First-principles data

K2Ca2AsP (space group P-4m2) by PET-OMat-S (machine-learned potential) -> E_f -0.65 eV per atom
ordered AlAs₀.₂Sb₀.₈ (space group I4̄) by PBEsol -> bulk elastic modulus 57 GPa
BaAlGaPo₄ (space group I222) by r2SCAN -> E_f -0.77 eV per atom
Y₂ScAg₃ (space group P4/mmm) by PBEsol -> bulk elastic modulus 80 GPa
VCu4 (space group C2/m) by PBEsol+DMFT (remark: not the ground state) -> largest paramagnetic-state d-shell local moment at long times 1.802 μB, largest instantaneous d-shell magnetic moment 2.538 μB
TiTa₄ (space group R3̄m), -3.6% biaxial strain in (0001), no Poisson relaxation by r2SCAN -> minimum optical phonon frequency ω_min at the Γ point (imaginary modes negative) 104.9 cm⁻¹
Co₂GaGe (space group Fm3̄m), +4.5% biaxial strain in (001), no Poisson relaxation by HSE06 -> minimum optical phonon frequency ω_min at the Γ point (imaginary modes negative) 153.2 cm⁻¹
Ti4TaCo3 (space group P4/mmm), +1.6% uniaxial strain along [110], other dimensions held by PET-OMat-S (machine-learned potential) -> minimum optical phonon frequency ω_min at the Γ point (imaginary modes negative) 62.70 cm⁻¹